Calculated properties

RPBE//r²SCAN+rVV10 predicts that RuAl (110) surface, bare before adsorption, with 8.0 × 10¹⁴ H atoms/cm² adsorbed (1.00 nm² surface cell) (remark: r2SCAN+rVV10 missed its lab check on level shifts; r2SCAN+rVV10's magnetism here may be an artefact) has an E_vac − EF of 4.71 eV and a ΔWF vs. unmodified surface of 0.13 eV.
rev-vdW-DF2 gives adsorbed layer of O atoms on Si-terminated TaSi2(10-12) (surface cell area 1.53 nm²) (remark: the surface itself rearranges) a Φ at 13.8 adsorbates per nm² of 5.79 eV, an adsorbate Bader charge, averaged over the adlayer, at 13.8 adsorbates/nm² of -1.53 e, a Φ at 15.7 adsorbates per nm² of 5.71 eV and an adsorbate Bader charge, averaged over the adlayer, at 15.7 adsorbates/nm² of -1.53 e.
r²SCAN+rVV10 gives pseudomorphic niobium on osmium (0001) (1 ML) an E_vac − EF of 5.19 eV, a closest film–substrate contact to Os, first film layer of 2.84 angstrom, a net Bader charge per atom of the first layer of 0.34 e, a size of the outermost atomic layer's Hirshfeld spin moment, per atom of 0.17 μ_B and a surface-layer d-band centre with respect to the Fermi level of 0.81 eV.
rev-vdW-DF2 gives an adlayer of I atoms on Mo/Si-terminated t-MoSi2(110) (surface cell area 1.25 nm²) a Φ at 0.8 adsorbates per nm² of 4.88 eV, an adsorbate Bader charge, averaged over the adlayer, at 0.8 adsorbates/nm² of -0.43 e, a Φ at 1.6 adsorbates per nm² of 5.10 eV, an adsorbate Bader charge, averaged over the adlayer, at 1.6 adsorbates/nm² of -0.38 e, a Φ at 2.4 adsorbates per nm² of 5.23 eV and an adsorbate Bader charge, averaged over the adlayer, at 2.4 adsorbates/nm² of -0.35 e.
RPBE//r²SCAN+rVV10 gives the clean Al(110) surface after uptake of 17.8 F atoms/nm² (0.90 nm² surface cell) (remark: a rebuilt layer, which a real surface needn't reach; r2SCAN+rVV10 missed its lab check on level shifts) an E_vac − EF of 3.78 eV and a ΔWF vs. unmodified surface of -0.25 eV.
r²SCAN predicts that a free-standing 0.67 nm thick (110) film of Rh [Fm-3m] (5 atomic layers, with 9.8 H atoms/nm² adsorbed in an ordered layer on the top face) (remark: this method missed its lab check on elements' work functions; magnetic here, unlike the bulk, perhaps spuriously) has an average work function of the top and bottom surfaces of 4.58 eV.
rev-vdW-DF2 gives adsorbed layer of H atoms on Al-terminated NiAl(100) (surface cell area 1.0 nm²) a Φ at 8.0 adsorbates per nm² of 5.15 eV, an adsorbate Bader charge, averaged over the adlayer, at 8.0 adsorbates/nm² of -0.73 e, a Φ at 10.0 adsorbates per nm² of 5.60 eV, an adsorbate Bader charge, averaged over the adlayer, at 10.0 adsorbates/nm² of -0.70 e, a Φ at 12.1 adsorbates per nm² of 5.92 eV and an adsorbate Bader charge, averaged over the adlayer, at 12.1 adsorbates/nm² of -0.66 e.
rev-vdW-DF2 predicts that CH3 adsorbed on Si-terminated tetragonal WSi2(112) (surface cell area 1.24 nm²) (remark: the surface itself rearranges; at best metastable in rev-vdW-DF2) has a Φ at 11.3 adsorbates per nm² of 3.83 eV and an adsorbate Bader charge, averaged over the adlayer, at 11.3 adsorbates/nm² of -0.65 e.
r²SCAN+rVV10 gives pseudomorphic copper on iridium (100) (2-ML overlayer) an E_vac − EF of 4.56 eV, a closest film–substrate contact to Ir, first film layer of 2.64 angstrom, a net Bader charge per atom of the first layer of 0.14 e, a size of the outermost atomic layer's Hirshfeld spin moment, per atom of 0.00 μ_B and a surface-layer d-band centre with respect to the Fermi level of -2.21 eV.
PBEsol on rescaled r²SCAN geometries predicts that a free-standing 2.33 nm thick (100) film of TiN [Fm-3m] (11 atomic layers) (remark: this method missed its lab check on elements' work functions) has an electron work function of 2.98 eV.
r²SCAN+rVV10 gives a slab of Mo(110) with preadsorbed O (0.50 ML, 2×1 pattern, threefold hollow positions) and 7.2 F atoms subsequently adsorbed per nm² (1.12 nm² surface cell) (remark: a rebuilt layer, which a real surface needn't reach; this method missed its lab check on level shifts) an E_vac − EF of 5.94 eV and a ΔWF vs. unmodified surface of 0.77 eV.
r²SCAN+rVV10 gives initially bare Cu(111), after adsorbing 9.1 H per nm² (0.66 nm² cell) (remark: this method missed its lab check on level shifts) an E_vac − EF of 4.95 eV and a ΔWF vs. unmodified surface of 0.00 eV.
r²SCAN+rVV10 predicts that pseudomorphic Ni on Zn(0001) (3 monolayers) has an E_vac − EF of 4.65 eV, a closest film–substrate contact to Zn, first film layer of 2.50 angstrom, a net Bader charge per atom of the first layer of -0.10 e, a size of the outermost atomic layer's Hirshfeld spin moment, per atom of 0.85 μ_B and a surface-layer d-band centre with respect to the Fermi level of -1.68 eV.
PBEsol on rescaled r²SCAN geometries predicts that a freestanding NW (wire axis ∥ [100], D = 0.8 nm) of copper dialuminide [I4/mcm] (Al14Cu7 per period, 21 atoms in total) (remark: this method missed its lab check on elements' work functions) has an electron work function of 4.19 eV.
rev-vdW-DF2//r²SCAN+rVV10 predicts that initially bare CoSi2(111), ending in a Si-Co-Si trilayer, after adsorbing 16.4 F per nm² (1.10 nm² surface cell) (remark: a rebuilt layer, which a real surface needn't reach; r2SCAN+rVV10's magnetism here may be an artefact) has an E_vac − EF of 6.59 eV and a ΔWF vs. unmodified surface of 1.29 eV.
r²SCAN+rVV10 predicts that pseudomorphic aluminum on hafnium (0001) (1 ML) (remark: the slab's magnetism may be an artefact) has an E_vac − EF of 4.47 eV, a closest film–substrate contact to Hf, first film layer of 2.97 angstrom and a size of the outermost atomic layer's Hirshfeld spin moment, per atom of 0.00 μ_B.